{"compound": "ScWB4", "space_group": "#55", "system": "temperature: 600, bands: hse06, doping: 20", "method": "Boltzmann transport at a constant relaxation time (r2SCAN's bands fitted to HSE06's, with spin-orbit coupling)", "thermopower at 600 K for electron doping of 10²⁰ cm⁻³ within the constant scattering time approximation [μV/K]": -265, "inertial (conductivity) effective mass at 600 K with 10²⁰ electrons/cm³ [m_0]": 0.51, "complexity factor (n-type, 10²⁰ carriers/cm³, 600 K)": 6.9, "peak thermoelectric power factor (PF) for electrons at 600 K with a constant relaxation time of 10 fs [μW/(cm K²)]": 52.4, "maximum n-type power factor along the best axis at 600 K (τ = 10 fs) [μW/(cm K²)]": 70.2, "thermoelectric power factor (PF) anisotropy ratio, best/worst axis, with electron doping optimized for the best axis (T = 600 K)": 2.4}
{"compound": "BeH2", "space_group": "#64", "method": "HSE", "calculated VBM–CBM gap [eV]": 4.81}
{"compound": "Co3AlO6", "space_group": "#148", "method": "r²SCAN", "ion-clamped dielectric constant (r²SCAN)": 8.28}
{"compound": "Ba4Bi2Cd2O10(O2)", "space_group": "#8", "system": "(021) face", "method": "r²SCAN", "remark": "may be polar", "surface energy γ [J m-2]": 0.83}
{"compound": "Be2B3C2N7", "space_group": "#1", "method": "HSE", "calculated lowest direct bandgap [eV]": 6.27}
{"compound": "PbSe", "space_group": "#141", "method": "r2SCAN+rVV10", "crystal density [g/cm^3]": 8.22, "energy above the lowest-energy combination of other phases [meV per atom]": 25, "E_coh per atom [eV/atom]": 3.55, "experiment": "PbSe (Fm-3m): cohesive energy = 523 kJ/mol (heats of formation); PbSe (clausthalite, cubic, Fm-3m): density = 8.1 g/cm³ (single crystal)"}
{"compound": "LaY3O6", "space_group": "Ia-3", "method": "r²SCAN", "shear modulus [GPa]": 59, "tensile modulus [GPa]": 156}
{"compound": "AlSi2S", "space_group": "P-3m1", "method": "r2SCAN+D4", "incompressibility [GPa]": 47}